Task: estimate the r2SCAN meta-GGA result for ordered GeS₀.₂₅Se₀.₂₅Te₀.₅ in R-3m, no. 166 (remark: doubtful: the gap is so narrow that the bands may be inverted).
Answer: average electron effective mass 0.04 m₀

Task: estimate the r2SCAN meta-GGA result for InGa₃Al₂N₆ in Cm, no. 8.
Answer: average electron effective mass 0.20 m₀

Q: What does r2SCAN meta-GGA give for ordered Mg₀.₅Zn₀.₅SiSbP in C2, no. 5?
A: The average electron effective mass is 0.21 m₀.

Task: estimate the LAK result for In2BP3 in I-4m2 (remark: doubtful).
Answer: average electron effective mass 0.21 m₀

Task: estimate the DFT (PBEsol) result for CaMg₂Sb₂ in P-3m1, no. 164 (+3% biaxial strain parallel to (0001), zero out-of-plane strain).
Answer: average electron effective mass 0.29 m₀

Q: What does vdW-DF-cx give for CsPN2 in Fd-3m?
A: The average electron effective mass is 0.43 m₀.

Task: estimate the vdW-DF2 result for Mg₆Se₄TeS in Cm, no. 8.
Answer: average electron effective mass 0.20 m₀

Task: estimate the r2SCAN meta-GGA result for SrBe₂PAs in I4mm, no. 107.
Answer: average electron effective mass 0.57 m₀

Task: estimate the DFT (PBEsol) result for LiGaSSe in I212121.
Answer: average electron effective mass 0.28 m₀

Task: estimate the DFT (PBEsol) result for RbAlS2 in C2/c.
Answer: average electron effective mass 0.32 m₀

Q: What does HSE06 hybrid DFT give for Ti3N4 in R-3m?
A: The average electron effective mass is 0.37 m₀.

Q: What does mTASK give for RbIn₄I₅ in I4/m, no. 87?
A: The average electron effective mass is 0.46 m₀.

Task: estimate the r2SCAN+rVV10 result for ordered In₀.₇₅Ga₀.₂₅Te₀.₅Se₀.₅ in R3m, no. 160 (remark: doubtful: the gap is so narrow that the bands may be inverted).
Answer: average electron effective mass 0.12 m₀

Task: estimate the mTASK result for YSc₂InN₄ in P-42m, no. 111.
Answer: average electron effective mass 0.31 m₀

Task: estimate the MS0 result for Ag2PbI4 in C2/m.
Answer: average electron effective mass 0.41 m₀

Task: estimate the OFR2 result for MgBe₃S₂Te₂ in R3m, no. 160.
Answer: average electron effective mass 0.40 m₀